Simulation summary

At the r2SCAN meta-GGA level, orthorhombic CaPd2In5 (Immm) shows a states at the Fermi level per eV per atom of its element (Ca 3d) of 0.23, a states at the Fermi level per eV per atom of its element (Pd 4d) of 0.16, a states at the Fermi level per eV per atom of its element (In 5s) of 0.054 and a states at the Fermi level per eV per atom of its element (In 5p) of 0.29.
According to r2SCAN meta-GGA, orthorhombic YRuAl (Pnma) has a plasma frequency of 3.85 eV, a rms Fermi velocity of 3.96 ×10⁵ m/s, a resistivity times mean free path of 14.8 ×10⁻¹⁶ Ω m², a lowest plasma frequency of 3.30 eV, a highest plasma frequency of 4.75 eV and a resistivity times mean free path along best axis of 8.99 ×10⁻¹⁶ Ω m².
According to r2SCAN meta-GGA, tetragonal SrRh2SnAs (P4/nmm) (remark: metallic, and in good metals electrons carry most of the heat) has a bulk over shear modulus of 2.93, a longitudinal sound speed of 4.50 km/s, a transverse sound speed of 2.18 km/s, a mean sound speed of 2.45 km/s, a Debye temperature of 268 K and a minimum lattice thermal conductivity of 0.67 W/(m K).
At the r2SCAN meta-GGA level, tetragonal VCrPt6 (P4/mmm) shows a volume of 15 Å³/atom.
At the r2SCAN meta-GGA level, cubic KMgBO3 (P213) shows a field gradient Vzz (K) of -0.179 ×10²¹ V/m², a field gradient's asymmetry (K) of 0.00, a quadrupole coupling size (K) of 0.261 MHz, a highest NQR line (K) of 0.131 MHz, a field gradient Vzz (Mg) of -0.087 ×10²¹ V/m² and a field gradient's asymmetry (Mg) of 0.00.
At the r²SCAN+U level, orthorhombic Na2PbUF8 (Pmmm) shows a largest spin moment within a sphere of 1.68 μB.
According to HSE06 hybrid DFT, monoclinic Ca2Ir2ZnSn3 (Cm) has a calculated band gap of 0.0 eV.
According to r2SCAN meta-GGA, rhombohedral BaYMg2Au4 (R-3m) has an interband ε2 (0.5 eV) of 81, an interband ε2 (0.75 eV) of 39, an interband ε2 (1 eV) of 25, an interband ε2 (1.25 eV) of 18, an interband ε2 (1.5 eV) of 12 and an interband ε2 (2 eV) of 11.
At the r2SCAN meta-GGA level, LiSrEuTeO6 (Pc) shows a site moments (Eu) of 6.01 μB.
According to r²SCAN+rVV10, Rb2OsBr4F2 (C2/m) has an energy above hull of 8 meV/atom, a cohesive energy of 3.56 eV/atom, a density of 4.78 g/cm³ and a formation energy with spin-orbit coupling of -1.572 eV/atom.
According to r2SCAN meta-GGA, monoclinic Cu3Au2Si (Cm) has a colour CIELAB (L*) of 83, a colour CIELAB (a*) of 3, a colour CIELAB (b*) of 5 and a colour CIELAB (C*) of 6.
According to r2SCAN meta-GGA, cubic Ba2PtZrO6 (Fm-3m) has an electrons per atom (filled shells, O 2p) of 5.1 and a band centre from the valence band top (filled shells, O 2p) of -2.88 eV.
According to r2SCAN meta-GGA, V3Ru (Immm) has a states at the Fermi level per eV per atom of its element (V 3d) of 0.64 and a states at the Fermi level per eV per atom of its element (Ru 4d) of 0.22.
According to r²SCAN+U shifted to the HSE06 gap, BaNi2(PO4)2 (R-3) has an onset of direct absorption at 1 per μm of 5.60 eV, a calculated onset above band gap of 0.00 eV, an onset of direct absorption at 10 per μm of 5.76 eV, a direct absorption at 589 nm of 0.00 per μm and an efficiency of an ideal solar cell 0.5 μm thick by direct absorption of 0.0 %.
According to r2SCAN meta-GGA, orthorhombic Pd3PtSi2 (Pmc21) has an electrons per atom (filled shells, Pd 4d) of 9.3, a band centre from the Fermi level (filled shells, Pd 4d) of -4.09 eV, an electrons per atom (filled shells, Pt 5d) of 9.1, a band centre from the Fermi level (filled shells, Pt 5d) of -3.91 eV, an electrons per atom (filled shells, Si 3p) of 2.8 and a band centre from the Fermi level (filled shells, Si 3p) of -4.94 eV.
At the r²SCAN shifted to the HSE06 gap level, monoclinic Ba2BiNbO6 (C2/m) shows a refractive index at long wavelengths of 2.26, an electronic permittivity of 5.10, a refractive index at 589 nm of 2.35, a birefringence at long wavelengths of 0.017, a birefringence at 589 nm of 0.012 and a Abbe number of 17.